First-principles data

crystal & space group & case & functional & remark & result \\
\hline
normal Hf-O bond at the orthorhombic HfO$_2$(100)/amorphous SiO$_2$ interface & - & 0.6 Å into the orthorhombic HfO2 from interface 1, total charge 0, reaction: Hf-O + H2 → Hf-H + H-O & r2SCAN + transition-state theory with a kT/h prefactor & one path at one site in one model; not checked against measurements & log10(k$_{forward}$ [s⁻¹]), ZPE included, at 125 °C -9.3; log10(k$_{forward}$ [s⁻¹]), ZPE included, at 400 °C 0.0; log10 of the ZPE-corrected reverse rate constant in s⁻¹ at 125 °C 3.6; log10 of the ZPE-corrected reverse rate constant in s⁻¹ at 400 °C 7.7 \\
reaction Rh(EtCp)(cod)(g) + 30 HCOOH(g) → Rh(s) + 45 CO(g) + 51/2 H2(g) + 15 H2O(g) & - & cod: 1,5-cyclooctadiene & rev-vdW-DF2 & this method missed its lab check, putting depositions too far uphill & ΔE$_{el}$ for the reaction 49.79 eV; reaction free energy ΔG(T = 200 °C, p$_i$ = 1 bar for each gas) 4.92 eV; reaction free energy ΔG(T = 300 °C, p$_i$ = 1 bar for each gas) -2.81 eV; reaction free energy ΔG(T = 400 °C, p$_i$ = 1 bar for each gas) -10.56 eV \\
amorphous oxide with a metal composition of In:Ga:Zn = 1:4:1 & - & H atom (of a hydroxyl; nearest O at 1.014 and 1.55 Å; its O has Ga at 1.85 Å (which has 4 O), Ga at 2.10 Å (5 O), In at 2.37 Å (5 O)) at interstitial H (charge -1; as a hydroxyl; nearest metals Ga at 2.2 Å, Ga at 2.7 Å, Ga at 2.7 Å, Ga at 2.8 Å and In at 3.0 Å) & r2SCAN & such values missed their lab check, which had only other elements; a learned potential made the glass; metals trap two of the electrons, and in HSE06 such forms are almost never as stable as charge +1; includes a lasting rearrangement of the glass & ²H quadrupolar coupling constant (C_Q) 0.168 MHz; EFG asymmetry parameter η 0.08 \\
B-Nb$_2$O$_5$ & C2/c & Co interstitial, in the growth that favours it most, with chemical potentials relative to the elements of 0 eV for Co & r2SCAN with HSE06 band edges & a lower state may be missing; not checked against measurements & defect formation energy ΔH$_D$,q (q = +4, E$_F$ = E$_V$) -9.13 eV; defect formation energy ΔH$_D$,q (q = +3, E$_F$ = E$_V$) -8.05 eV; defect formation energy ΔH$_D$,q (q = +2, E$_F$ = E$_V$) -5.63 eV; defect formation energy ΔH$_D$,q (q = +1, E$_F$ = E$_V$) -2.64 eV; defect formation energy at mid-gap -1.96 eV \\
TiN & Fm$\bar{3}$m & (100) cleavage through a layer of interstitial C, 2.79 C per nm² or 1 per 4 primitive cells of the plane, neutral cell, cut between atomic planes 2.12 Å apart, with Ti and N outermost on both sides, with C on the relaxed surface after cleaving & r2SCAN & - & Bader charge on C -0.70 e; closest C-N contact 1.343 Å; C height above the topmost host atom -0.97 Å \\
NbB$_2$ & P6/mmm & Si replacing B & r2SCAN & not checked against measurements; the ideal crystal is unstable in this method & defect formation energy of dissolved Si, chemical potentials fixed by bulk Si and bulk B 3.16 eV \\
polar orthorhombic (Pca21) HfO2 with Y on 6.25% of the cation sites and compensating vacancies on 1.56% of the O sites & - & (111) film at -1% biaxial strain, one quasi-random Hf30Y2O63 cell, uniform polarization reversal through the tetragonal structure & PBEsol & the same calculation in r2SCAN+rVV10 missed its lab check; real films switch at far lower fields & intrinsic coercive field from the maximum slope of the switching path, forward 13.9 MV/cm; intrinsic coercive field for backward switching, from the steepest slope of the energy path 12.2 MV/cm \\
bare (111)-oriented platinum surface & - & surface Pt atom (bonded to 9 Pt, and to C and Ni of the adsorbate; 0.2 Å above the adsorbate-free surface's top heavy atom; one of 2 alike) beside the adsorbed product of the step Ni(CO)4 → Ni(CO)3* + CO*, coverage 0.94 per nm² & r2SCAN on r2SCAN+rVV10 geometries & the program warned about the relaxation's electronic state; the product may have lower forms & Pt Bader charge (ground state) 0.01 e; net Bader charge of the core-ionized platinum atom, core-hole charge included 0.06 e \\
GeTe & R3m & polar rhombohedral structure, in shear on (11-20) along [-1101], other stresses relaxed & r2SCAN & the structure may change to another form before the highest stress; on a k-mesh that may miss the band edges & calculated band gap at 5.7% shear strain 0.32 eV; calculated band gap at 6.1% shear strain 0.32 eV; calculated band gap at 7% shear strain 0.30 eV; calculated band gap at 8.8% shear strain 0.26 eV; calculated band gap at 10.5% shear strain 0.19 eV; calculated band gap at 11.3% shear strain 0.15 eV \\
an extra Fe atom in hydrogenated amorphous silicon nitride (SiN:H) with 20% H & - & mean over cells' lowest sites & r2SCAN & not checked against measurements; the glass is a bond-switching model; the guest binds to a flaw of the glass in some cells; inside a band & (+3/+2) CTL above the VBM -0.55 eV \\
B1 MgO & - & complex of B replacing Mg and Ti replacing Mg, charge +2, spin 1/2, about C1 symmetry, nucleus: O with 1 Ti at 2.09 Å and 5 Mg at 2.11 to 2.12 Å, 2.09 Å from the atom with the most spin & r2SCAN on HSE06 geometries & in a test radical the isotropic part was over 25% off the all-electron value & ¹⁷O A$_{iso}$ -2.63 MHz; ¹⁷O anisotropic hfi parameter (A∥ − a)/2 -4.10 MHz \\
tetragonal TiSrO$_3$ & - & Os replacing Ti, net spin 1 μB at charge +3 and 2 μB at charge +2 & r2SCAN & the carrier changes its orbital on the way; depends on the cell's size; may include a distortion of the host itself; such barriers missed their lab check, and real ones can be far lower & electron capture barrier from Marcus theory (initial charge state +3) 0.30 eV; hole capture barrier E$_b$ (classical, CCD, initial charge state q = +2) 0.00 eV; non-radiative hole-capture barrier by Marcus theory, starting from charge state +2 0.00 eV \\